Computed values

Compound, Symmetry, System, Functional, Remark, Result
AlHf, "Cmcm, orthorhombic", defect pair of a Hf-site vacancy and an interstitial N atom (V_Hf–N_i), RPBE, "not checked against measurements; a lower pair with a displaced host atom isn't counted; only metastable, as the same atoms are lower as a pair", "formation energy relative to the most stable N site in the extreme Hf-rich limit, where a native defect has zero formation energy 3.27 eV; formation energy relative to the most stable N site in the extreme Al-rich limit, where a native defect has zero formation energy 2.09 eV; relative formation energy of N (most stable site = 0) at chemical potentials midway between the two limits 2.68 eV"
AlPd, "P213, cubic", defect pair of an Al-site vacancy and an interstitial N atom (V_Al–N_i), RPBE, not checked against measurements, "formation energy relative to the most stable N site in the extreme Pd-rich limit, where a native defect has zero formation energy 0.52 eV; formation energy relative to the most stable N site in the extreme Al-rich limit, where a native defect has zero formation energy 2.24 eV; relative formation energy of N (most stable site = 0) at chemical potentials midway between the two limits 1.25 eV"
Al3V, "I4/mmm, tetragonal", "defect pair of an Al-site vacancy and an interstitial N atom (v_Al–N_i), vacancy on the 4d Al site, D022 structure", DFT (PBEsol), not checked against measurements, "formation energy relative to the most stable N site in the extreme Al-rich limit, where a native defect has zero formation energy 1.86 eV; formation energy relative to the most stable N site in the extreme V-rich limit, where a native defect has zero formation energy 0.54 eV; relative formation energy of N (most stable site = 0) at chemical potentials midway between the two limits 0.92 eV"
Al3Lu, Pm-3m, interstitial N next to a vacancy of Lu, r2SCAN meta-GGA, not checked against measurements, "formation energy relative to the most stable N site in the extreme Al-rich limit, where a native defect has zero formation energy 0.00 eV; formation energy relative to the most stable N site in the extreme Lu-rich limit, where a native defect has zero formation energy 2.67 eV; relative formation energy of N (most stable site = 0) at chemical potentials midway between the two limits 1.15 eV"
Si2Zr, "Cmcm, orthorhombic", interstitial N atom (N_i), r2SCAN meta-GGA, not checked against measurements, "formation energy relative to the most stable N site in the extreme Zr-rich limit, where a native defect has zero formation energy 0.84 eV; formation energy relative to the most stable N site in the extreme Si-rich limit, where a native defect has zero formation energy 1.43 eV; relative formation energy of N (most stable site = 0) at chemical potentials midway between the two limits 0.06 eV"